Calculated properties

We ran r2SCAN on Pd₃Ag [Pm-3m] and found that its lowest optical phonon at the zone centre (negative if imaginary) is 137.6 cm⁻¹, its electron-phonon coupling constant λ is 0.270 and its electrons' mean free path at 300 K is 19.96 nm.

When HgZnCdSe₃ [Cc] (uniaxial strain ε = +1% along [010]) is calculated with PBEsol, the lowest optical phonon at the zone centre (negative if imaginary) is 27.38 cm⁻¹.

When BaLa₂Au [P4mm] is calculated with PBEsol, the lowest optical phonon at the zone centre (negative if imaginary) is 48.32 cm⁻¹.

We ran r2SCAN on GaPS₂Se₂ [C2] and found that its lowest optical phonon at the zone centre (negative if imaginary) is 61.27 cm⁻¹, its mean electronic relative permittivity is 5.745 and its long-wavelength refractive index (mean over directions) is 2.397.

We ran r2SCAN on YLuVAsO₈ [I-4m2] and found that its lowest optical phonon at the zone centre (negative if imaginary) is 89.44 cm⁻¹, its mean electronic relative permittivity is 3.704, its long-wavelength refractive index (mean over directions) is 1.925 and its birefringence (extraordinary less ordinary index) is 0.165.

We ran PET-OMat-S (machine-learned potential) on Sr2MgTe3 [P-3m1] and found that its lowest optical phonon at the zone centre (negative if imaginary) is 57.34 cm⁻¹, its mean lattice thermal conductivity at 300 K is 1.761 W/(m K), its lattice thermal conductivity across the c axis at 300 K is 1.564 W/(m K), its lattice thermal conductivity along the c axis at 300 K is 2.155 W/(m K) and its mean lattice thermal conductivity at 300 K with a single isotope of each element is 1.776 W/(m K).

We ran PBEsol on Cu₃O [P-31m] (P = 3 GPa) and found that its lowest optical phonon at the zone centre (negative if imaginary) is 106.2 cm⁻¹.

We ran EAM (force field) on Fe₅Al₃ [Im-3m] and found that its lowest optical phonon at the zone centre (negative if imaginary) is 118.3 cm⁻¹.